LAK on r²SCAN geometries predicts that a Zn atom (neighbours O at 1.93, 1.94, 2.00 and 2.29 Å; nearest metal Zn at 2.91 Å; 1.99 Å from the defect) at an O vacancy (charge +1; the missing O was bonded to 1 Ga and 3 Zn; nearest metals Ga at 1.6 Å, Zn at 2.0 Å, Zn at 2.2 Å, Zn at 2.3 Å and Zn at 3.2 Å) in amorphous Ga-Zn oxide (Ga:Zn = 1:2) (remark: a learned potential made the glass; this form is never the stable one in HSE06) has a site-projected s spin magnetisation (PAW sphere) of 0.004 electrons, a p-projected spin density integrated over the atomic PAW sphere of 0.010 electrons and a l = 2 spin population in the atom's PAW augmentation sphere of 0.012 electrons.

LC-ωPBE-D3(BJ)/SMD//B3LYP-D4 with no outer waters and a literature proton hydration energy gives the aqueous equilibrium [Ti(H3SiO4)(OH)(H2O)4]²⁺ ⇌ [Ti(H3SiO4)(OH)2(H2O)3]⁺ + H⁺ (ligand, in any protonation state: silicate) (remark: the same calculation in ωB97M-V/SMD missed its lab check; the method's mean absolute error on like measurements is 4.1 log units) a pKa (25 °C) of -4.9.

PBE0-D3(BJ)/SMD//B3LYP-D4 predicts that the aqueous cleavage of the Hf-O bond of Hf(OH)3-OTi(OH)3 (a cluster model of doped or mixed HfO2) by OH⁻ (reactants plus 3 explicit H2O, etchant conc. 1 M, hydrolysis route) (remark: this method missed its lab check; the metal has fewer neighbors than in many solids, so may react far more easily than its film; the metal may hold too few waters; ωB97M-V's barriers on metals are below measured ones; forms with a further bridge, which can be much lower, were left out) has an overall free-energy barrier ΔG‡ (25 °C, largest climb from the reactants or any earlier minimum) of 64.2 kJ/mol and a log10(k_Eyring/s⁻¹) per bond at 25 °C with 1 mol/L etchant of 1.5.

ωB97M-V//ωB97X-D3(BJ) predicts that the gas-phase dissociative ionization e⁻ + InMe2(OAc) → InMe(OAc)⁺ + CH3 + 2 e⁻ (remark: not checked against measurements) has a thermochemical threshold Eth(0 K) of 9.28 eV.